Calculated properties

## amorphous oxide with a metal composition of In:Ga:Zn = 5:1:3, O atom (bonded to 3 In and 1 Zn; 2.56 Å from the defect) at an O vacancy with one H 2.5 Å away (charge -1; as H on metal; the missing O was bonded to 2 In, 1 Ga and 1 Zn; the metals nearest to the vacant site are In at 1.8 Å, In at 1.9 Å, In at 2.7 Å, In at 3.3 Å and Ga at 3.6 Å)
DFT-r2SCAN results
remark: not checked against measurements; a learned potential made the glass; it may ionize in a larger cell; metals trap two of the electrons, and in HSE06 such forms are almost never as stable as charge +1; without the cell's charged background, about 0.2 eV higher per unit of positive charge; with the core hole its sign may differ
ΔEB(O 1s, initial state) with respect to the pristine-film O average: 0.00 eV
initial-state oxygen 1s core-electron binding energy minus that of the same atom without the defect: -0.08 eV

## a-InGaO (In:Ga = 2:1), O atom (bonded to 1 In and 2 Ga; 3.03 Å from the defect) at an O vacancy (charge +2; the missing O was bonded to 2 In and 1 Ga; nearest metals Ga at 2.0 Å, In at 2.3 Å, In at 2.6 Å, Ga at 2.9 Å and Ga at 3.7 Å)
DFT-r2SCAN results
remark: not checked against measurements; a learned potential made the glass; without the cell's charged background, about 0.2 eV higher per unit of positive charge; with the core hole its sign may differ
ΔEB(O 1s, initial state) with respect to the pristine-film O average: 0.54 eV
initial-state oxygen 1s core-electron binding energy minus that of the same atom without the defect: 0.13 eV

## amorphous In-Ga-Zn oxide (In:Ga:Zn = 1:4:1), O atom (bonded to 2 Ga and 1 Zn; 2.88 Å from the defect) at an O vacancy with one H 2.5 Å away (charge +1; as H on metal; the missing O was bonded to 3 Ga; the metals nearest to the vacant site are Ga at 1.8 Å, Ga at 2.2 Å, Ga at 2.3 Å, Zn at 2.8 Å and Ga at 3.1 Å)
DFT-r2SCAN results
remark: not checked against measurements; a learned potential made the glass; without the cell's charged background, about 0.2 eV higher per unit of positive charge; with the core hole its sign may differ
ΔEB(O 1s, initial state) with respect to the pristine-film O average: -0.04 eV
initial-state oxygen 1s core-electron binding energy minus that of the same atom without the defect: -0.13 eV

## a-GaZnO (Ga:Zn = 5:1), O atom (bonded to 3 Ga; 3.40 Å from the defect) at an O vacancy (charge 0; the missing O was bonded to 3 Ga; nearest metals Ga at 1.6 Å, Ga at 1.7 Å, Ga at 2.3 Å, Ga at 3.2 Å and Ga at 3.3 Å)
DFT-r2SCAN results
remark: not checked against measurements; a learned potential made the glass; includes a lasting rearrangement of the glass; with the core hole its sign may differ
ΔEB(O 1s, initial state) with respect to the pristine-film O average: -0.12 eV
initial-state oxygen 1s core-electron binding energy minus that of the same atom without the defect: -0.18 eV

## amorphous oxide with a metal composition of In:Ga:Zn = 1:2:1, O atom (bonded to 2 Ga and 1 Zn; 3.84 Å from the defect) at an O vacancy (charge +2; the missing O was bonded to 2 In, 1 Ga and 1 Zn; nearest metals Ga at 2.1 Å, In at 2.3 Å, Zn at 2.6 Å, In at 3.1 Å and Zn at 3.3 Å)
DFT-r2SCAN results
remark: not checked against measurements; a learned potential made the glass; without the cell's charged background, about 0.2 eV higher per unit of positive charge; with the core hole its sign may differ
ΔEB(O 1s, initial state) with respect to the pristine-film O average: 0.01 eV
initial-state oxygen 1s core-electron binding energy minus that of the same atom without the defect: 0.17 eV

## amorphous oxide with a metal composition of In:Ga:Zn = 2:1:3, O atom (bonded to 1 In, 1 Ga and 2 Zn; 3.15 Å from the defect) at interstitial H (charge -1; as H on metal; nearest metals In at 1.9 Å, In at 2.5 Å, In at 2.5 Å, Zn at 2.5 Å and Ga at 2.7 Å)
DFT-r2SCAN results
remark: not checked against measurements; a learned potential made the glass; usually not the lowest form at this charge; without the cell's charged background, about 0.2 eV higher per unit of positive charge; with the core hole its sign may differ
ΔEB(O 1s, initial state) with respect to the pristine-film O average: 0.39 eV
initial-state oxygen 1s core-electron binding energy minus that of the same atom without the defect: -0.04 eV

## a-GaZnO (Ga:Zn = 2:1), O atom (bonded to 3 Ga; 2.53 Å from the defect) at an O vacancy (charge +2; the missing O was bonded to 2 Ga and 1 Zn; nearest metals Zn at 1.9 Å, Ga at 1.9 Å, Ga at 3.0 Å, Zn at 3.3 Å and Ga at 3.5 Å)
DFT-r2SCAN results
remark: not checked against measurements; a learned potential made the glass; without the cell's charged background, about 0.2 eV higher per unit of positive charge; with the core hole its sign may differ
ΔEB(O 1s, initial state) with respect to the pristine-film O average: 0.92 eV
initial-state oxygen 1s core-electron binding energy minus that of the same atom without the defect: 0.92 eV

## a-InZnO (In:Zn = 5:1), O atom (bonded to 3 In and 1 Zn; 3.87 Å from the defect) at an O vacancy (charge +2; the missing O was bonded to 2 In and 1 Zn; nearest metals Zn at 2.1 Å, In at 2.5 Å, In at 2.5 Å, Zn at 2.6 Å and In at 3.4 Å)
DFT-r2SCAN results
remark: not checked against measurements; a learned potential made the glass; without the cell's charged background, about 0.2 eV higher per unit of positive charge; with the core hole its sign may differ
ΔEB(O 1s, initial state) with respect to the pristine-film O average: 0.16 eV
initial-state oxygen 1s core-electron binding energy minus that of the same atom without the defect: -0.15 eV

## amorphous oxide with a metal composition of In:Ga:Zn = 1:1:4, O atom (bonded to 1 In and 3 Zn; 2.67 Å from the defect) (the higher in shift of 2 such) at an O vacancy with one H 4.2 Å away (charge -1; as H on metal; the missing O was bonded to 4 Zn; the metals nearest to the vacant site are Zn at 1.5 Å, Zn at 1.7 Å, In at 2.1 Å, Zn at 2.7 Å and Zn at 3.3 Å)
DFT-r2SCAN results
remark: not checked against measurements; a learned potential made the glass; it may ionize in a larger cell; metals trap two of the electrons, and in HSE06 such forms are almost never as stable as charge +1; without the cell's charged background, about 0.2 eV higher per unit of positive charge; with the core hole its sign may differ
ΔEB(O 1s, initial state) with respect to the pristine-film O average: -0.11 eV
initial-state oxygen 1s core-electron binding energy minus that of the same atom without the defect: -0.08 eV

## a-InGaO (In:Ga = 3:1), O atom (bonded to 4 In; 3.24 Å from the defect) at an O vacancy holding one H (charge +1; as H on metal; the missing O was bonded to 4 In; nearest metals In at 2.2 Å, In at 2.4 Å, In at 2.6 Å, In at 2.7 Å and Ga at 2.9 Å)
DFT-r2SCAN results
remark: not checked against measurements; a learned potential made the glass; without the cell's charged background, about 0.2 eV higher per unit of positive charge; with the core hole its sign may differ
ΔEB(O 1s, initial state) with respect to the pristine-film O average: 0.15 eV
initial-state oxygen 1s core-electron binding energy minus that of the same atom without the defect: 0.07 eV

## underdense amorphous InGaZnO4 of density 5.24 g/cm³, O atom (neighbours Ga at 1.80 Å (which has 4 O), Zn at 1.96 Å (2 O), In at 2.07 Å (6 O); 2.76 Å from the defect) at an O vacancy with one H 2.4 Å away (charge -1; as H on metal; the missing O was bonded to 1 Ga and 2 Zn; the metals nearest to the vacant site are Zn at 1.5 Å, Ga at 1.6 Å, Zn at 1.6 Å, Zn at 3.5 Å and Ga at 3.6 Å)
DFT-r2SCAN results
remark: not checked against measurements; a learned potential made the glass; metals trap two of the electrons, and in HSE06 such forms are almost never as stable as charge +1; without the cell's charged background, about 0.2 eV higher per unit of positive charge; with the core hole its sign may differ
ΔEB(O 1s, initial state) with respect to the pristine-film O average: -0.55 eV
initial-state oxygen 1s core-electron binding energy minus that of the same atom without the defect: -0.38 eV

## a-InZnO (In:Zn = 1:5), O atom (of a hydroxyl; neighbours Zn at 1.98 Å (which has 3 O), Zn at 2.01 Å (5 O), Zn at 2.08 Å (4 O); H at 0.996 Å; 1.0 Å from the defect) at interstitial H (charge -1; as a hydroxyl; nearest metals Zn at 2.4 Å, Zn at 2.4 Å, Zn at 2.4 Å, Zn at 2.6 Å and Zn at 2.7 Å)
DFT-r2SCAN results
remark: not checked against measurements; a learned potential made the glass; metals trap two of the electrons, and in HSE06 such forms are almost never as stable as charge +1; includes a lasting rearrangement of the glass; without the cell's charged background, about 0.2 eV higher per unit of positive charge; with the core hole its sign may differ
ΔEB(O 1s, initial state) with respect to the pristine-film O average: 0.85 eV
initial-state oxygen 1s core-electron binding energy minus that of the same atom without the defect: 1.03 eV

## amorphous Ga2O3, O atom (bonded to 3 Ga; 3.69 Å from the defect) (the lower in shift of 2 such) at interstitial H (charge -1; as H on metal; nearest metals Ga at 1.5 Å, Ga at 2.6 Å, Ga at 3.4 Å, Ga at 3.4 Å and Ga at 3.5 Å)
DFT-r2SCAN results
remark: not checked against measurements; a learned potential made the glass; usually not the lowest form at this charge; without the cell's charged background, about 0.2 eV higher per unit of positive charge; with the core hole its sign may differ
ΔEB(O 1s, initial state) with respect to the pristine-film O average: -0.19 eV
initial-state oxygen 1s core-electron binding energy minus that of the same atom without the defect: 0.02 eV

## a-GaZnO (Ga:Zn = 1:2), O atom (neighbours Ga at 1.91 Å (which has 4 O), Zn at 1.97 Å (4 O), Zn at 2.09 Å (4 O), Zn at 2.21 Å (4 O)), pristine structure from quench run 5
DFT-r2SCAN results
remark: not checked against measurements; a learned potential made the glass
ΔEB(O 1s, initial state) with respect to the pristine-film O average: 0.06 eV

## a-InZnO (In:Zn = 2:1), O atom (bonded to 4 In; 3.28 Å from the defect) at an O vacancy (charge +2; the missing O was bonded to 2 In and 1 Zn; nearest metals Zn at 1.5 Å, In at 2.1 Å, Zn at 2.7 Å, In at 2.9 Å and Zn at 3.1 Å)
DFT-r2SCAN results
remark: not checked against measurements; a learned potential made the glass; without the cell's charged background, about 0.2 eV higher per unit of positive charge; with the core hole its sign may differ
ΔEB(O 1s, initial state) with respect to the pristine-film O average: 0.45 eV
initial-state oxygen 1s core-electron binding energy minus that of the same atom without the defect: -0.12 eV

## amorphous oxide with a metal composition of In:Ga:Zn = 10:1:1, O atom (neighbours Ga at 1.85 Å (which has 4 O), Zn at 1.96 Å (4 O), In at 2.17 Å (6 O), In at 2.43 Å (4 O); 3.01 Å from the defect) at an O vacancy with one H 2.5 Å away (charge -1; as H on metal; the missing O was bonded to 3 In and 1 Ga; the metals nearest to the vacant site are Ga at 1.6 Å, In at 2.1 Å, In at 2.2 Å, In at 2.4 Å and In at 3.6 Å)
DFT-r2SCAN results
remark: not checked against measurements; a learned potential made the glass; the structure isn't a minimum in HSE06; metals trap two of the electrons, and in HSE06 such forms are almost never as stable as charge +1; without the cell's charged background, about 0.2 eV higher per unit of positive charge; with the core hole its sign may differ
ΔEB(O 1s, initial state) with respect to the pristine-film O average: 0.10 eV
initial-state oxygen 1s core-electron binding energy minus that of the same atom without the defect: -0.49 eV

## a-GaZnO (Ga:Zn = 1:1), O atom (bonded to 2 Ga and 1 Zn; to 1 Ga and 2 Zn without the defect; 1.81 Å from the defect) at an O vacancy with one H 2.8 Å away (charge -1; as H on metal; the missing O was bonded to 2 Ga and 1 Zn; the metals nearest to the vacant site are Ga at 1.5 Å, Zn at 1.9 Å, Ga at 2.1 Å, Zn at 3.3 Å and Ga at 3.4 Å)
DFT-r2SCAN results
remark: not checked against measurements; a learned potential made the glass; metals trap two of the electrons; without the cell's charged background, about 0.2 eV higher per unit of positive charge; with the core hole its sign may differ
ΔEB(O 1s, initial state) with respect to the pristine-film O average: -0.29 eV
initial-state oxygen 1s core-electron binding energy minus that of the same atom without the defect: 0.49 eV

## amorphous oxide with a metal composition of In:Ga:Zn = 1:3:6, O atom (bonded to 1 Ga and 3 Zn; 3.64 Å from the defect) at interstitial H (charge -1; as a hydroxyl; nearest metals Ga at 2.3 Å, Zn at 2.3 Å, Zn at 2.6 Å, Zn at 2.7 Å and Zn at 2.8 Å)
DFT-r2SCAN results
remark: not checked against measurements; a learned potential made the glass; metals trap two of the electrons, and in HSE06 such forms are almost never as stable as charge +1; without the cell's charged background, about 0.2 eV higher per unit of positive charge; with the core hole its sign may differ
ΔEB(O 1s, initial state) with respect to the pristine-film O average: 0.24 eV
initial-state oxygen 1s core-electron binding energy minus that of the same atom without the defect: -0.04 eV

## a-InZnO (In:Zn = 1:2), O atom (bonded to 2 In and 2 Zn; 2.78 Å from the defect) at an O vacancy holding one H (charge -1; as H on metal; the missing O was bonded to 2 In and 2 Zn; nearest metals In at 1.9 Å, Zn at 2.1 Å, Zn at 2.1 Å, In at 2.2 Å and Zn at 3.5 Å)
DFT-r2SCAN results
remark: not checked against measurements; a learned potential made the glass; it may ionize in a larger cell; metals trap two of the electrons, and in HSE06 such forms are almost never as stable as charge +1; without the cell's charged background, about 0.2 eV higher per unit of positive charge; with the core hole its sign may differ
ΔEB(O 1s, initial state) with respect to the pristine-film O average: -0.47 eV
initial-state oxygen 1s core-electron binding energy minus that of the same atom without the defect: 0.06 eV

## a-InGaO (In:Ga = 1:5), O atom (bonded to 2 Ga; 1.42 Å from the defect) at interstitial H (charge +1; as a hydroxyl; nearest metals Ga at 2.3 Å, Ga at 2.5 Å, In at 2.5 Å, Ga at 2.6 Å and Ga at 3.0 Å)
DFT-r2SCAN results
remark: not checked against measurements; a learned potential made the glass; without the cell's charged background, about 0.2 eV higher per unit of positive charge; with the core hole its sign may differ
ΔEB(O 1s, initial state) with respect to the pristine-film O average: -0.79 eV
initial-state oxygen 1s core-electron binding energy minus that of the same atom without the defect: 0.70 eV

## amorphous oxide with a metal composition of In:Ga:Zn = 1:3:2, O atom (bonded to 1 Ga and 2 Zn; 3.07 Å from the defect) at an O vacancy (charge 0; the missing O was bonded to 2 Ga and 1 Zn; nearest metals Ga at 1.5 Å, Ga at 1.5 Å, Zn at 2.0 Å, Ga at 2.9 Å and Zn at 3.5 Å)
DFT-r2SCAN results
remark: not checked against measurements; a learned potential made the glass; with the core hole its sign may differ
ΔEB(O 1s, initial state) with respect to the pristine-film O average: -0.16 eV
initial-state oxygen 1s core-electron binding energy minus that of the same atom without the defect: 0.12 eV

## amorphous oxide with a metal composition of In:Ga:Zn = 1:1:2, O atom (bonded to 2 In and 2 Zn; 3.52 Å from the defect) at two interstitial H from a split H2 (charge 0; as one H on metal and a hydroxyl; the metals nearest to either H are Zn at 1.6 Å, Zn at 2.5 Å, In at 2.6 Å, In at 2.6 Å and In at 2.8 Å)
DFT-r2SCAN results
remark: not checked against measurements; a learned potential made the glass; with the core hole its sign may differ
ΔEB(O 1s, initial state) with respect to the pristine-film O average: -0.58 eV
initial-state oxygen 1s core-electron binding energy minus that of the same atom without the defect: 0.08 eV

## amorphous oxide with a metal composition of In:Ga:Zn = 2:3:1, O atom (bonded to 1 In and 2 Ga; 3.56 Å from the defect) at an O vacancy holding one H (charge +1; as H on metal; the missing O was bonded to 1 In and 2 Ga; nearest metals Ga at 1.8 Å, In at 2.2 Å, Ga at 2.5 Å, Ga at 3.4 Å and Ga at 3.8 Å)
DFT-r2SCAN results
remark: not checked against measurements; a learned potential made the glass; without the cell's charged background, about 0.2 eV higher per unit of positive charge; with the core hole its sign may differ
ΔEB(O 1s, initial state) with respect to the pristine-film O average: -0.39 eV
initial-state oxygen 1s core-electron binding energy minus that of the same atom without the defect: -0.16 eV

## amorphous In-Zn oxide (In:Zn = 1:1), O atom (bonded to 4 In; 3.83 Å from the defect) at an O vacancy holding one H (charge +1; as H on metal; the missing O was bonded to 2 In and 2 Zn; nearest metals Zn at 1.9 Å, In at 2.1 Å, In at 2.2 Å, Zn at 2.3 Å and Zn at 3.0 Å)
DFT-r2SCAN results
remark: not checked against measurements; a learned potential made the glass; without the cell's charged background, about 0.2 eV higher per unit of positive charge; with the core hole its sign may differ
ΔEB(O 1s, initial state) with respect to the pristine-film O average: -0.16 eV
initial-state oxygen 1s core-electron binding energy minus that of the same atom without the defect: 0.02 eV